formula	symmetry	system	method	remark	E_form [eV]
PtGeTe	Pca21	neutral tellurium-on-germanium antisite defect, supercell size: 24 atoms, reference: pure elements	DFT-HSE06	doubtful: it includes the strain energy of another functional's geometry	1.30
TaW3Mo3N7	Cm	neutral W vacancy (site 2 of 3), 42-atom cell, from the pure elements	DFT-HSE06	doubtful: it includes the strain energy of another functional's geometry	-1.97
Sr3OsO6	P-1	neutral strontium vacancy defect (5-fold site), supercell size: 30 atoms, reference: pure elements	DFT-HSE06	doubtful: it includes the strain energy of another functional's geometry	5.65
rock-salt PbPo	-	neutral polonium-on-lead antisite defect, polonium-rich, 32 atoms/cell	DFT-PBEsol	doubtful	0.26
Pb2CdSnSe4	R-3m	neutral lead-on-tin antisite defect, supercell size: 32 atoms, reference: pure elements	DFT-PBEsol	-	-0.17
CaLaInSn	F-43m	neutral tin interstitial, supercell size: 32 atoms, reference: pure elements	vdW-DF3-opt1	doubtful: it includes the strain energy of another functional's geometry	0.68
Fe4RhNi3	Pmma	neutral nickel vacancy defect (site 2 of 3), supercell size: 32 atoms, reference: pure elements	BEEF-vdW	doubtful: it includes the strain energy of another functional's geometry	1.97
CaMg2Ti2O7	Imm2	neutral O vacancy (site 4 of 4), 24-atom cell, from the pure elements	r2SCAN+rVV10	-	6.04
Ta2MoN3	P-62m	neutral Mo vacancy, 36-atom cell, from the pure elements	PET-OMat-S (machine-learned potential)	-	1.77
Al4Ti3C6	R-3m	neutral carbon vacancy defect (next to 3 Al and 3 Ti), supercell size: 52 atoms, reference: pure elements	DFT-PBEsol	-	0.50
ordered Mg2.5Zn0.5In	C2/m	neutral zinc-on-magnesium antisite defect (next to 8 Mg and 4 Zn), supercell size: 32 atoms, reference: pure elements	DFT-HSE06	doubtful: it includes the strain energy of another functional's geometry	-0.13
PtSiSb	Pbca	neutral platinum-on-antimony antisite defect, supercell size: 24 atoms, reference: pure elements	DFT (LDA)	doubtful: it includes the strain energy of another functional's geometry	1.79
Pd4Ag	R-3m	neutral palladium vacancy defect (next to 12 Pd), palladium-rich, 35 atoms/cell	DFT-HSE06	doubtful: it includes the strain energy of another functional's geometry	1.14
YRhAu2	I4/mmm	neutral rhodium interstitial, supercell size: 36 atoms, reference: pure elements	optB88-vdW	doubtful: it includes the strain energy of another functional's geometry	4.09
Sc3CoAl3Sn2	P31m	neutral aluminum vacancy defect, supercell size: 27 atoms, reference: pure elements	DFT-HSE06	doubtful: it includes the strain energy of another functional's geometry	2.09
GaAl3N3As	P3m1	neutral arsenic vacancy defect, supercell size: 32 atoms, reference: pure elements	DFT (LDA)	doubtful: it includes the strain energy of another functional's geometry	-0.23
NaY3SiS7	P63	neutral sodium interstitial, supercell size: 24 atoms, reference: pure elements	DFT-r2SCAN	-	1.68
Y3TiGa12	P4/mmm	neutral titanium-on-yttrium antisite defect (site 1 of 2), supercell size: 32 atoms, reference: pure elements	DFT-r2SCAN	-	1.11
YScCu2O2Se2	P4mm	neutral selenium vacancy defect (site 1 of 2), supercell size: 32 atoms, reference: pure elements	DFT (LDA)	doubtful: it includes the strain energy of another functional's geometry	2.57
Tl2CN2	P-1	neutral nitrogen-on-carbon antisite defect (site 2 of 2), supercell size: 30 atoms, reference: pure elements	r2SCAN+SOC	-	2.27
VMoMn4	F-43m	neutral Mo vacancy, 24-atom cell, from the pure elements	DFT-PBEsol	-	3.84
CdZn3STe3	Pmm2	neutral S-on-Te antisite (next to 1 Cd and 3 Zn), 32-atom cell, from the pure elements	DFT (LDA)	doubtful: it includes the strain energy of another functional's geometry	-0.76
Cd2HgZn3S6	Pm	neutral mercury-on-cadmium antisite defect (site 2 of 2), supercell size: 24 atoms, reference: pure elements	DFT-r2SCAN	-	1.19
ordered Ge0.6Si0.4	Imm2	neutral germanium interstitial, germanium-rich, 30 atoms/cell	PET-OMat-S (machine-learned potential)	-	3.48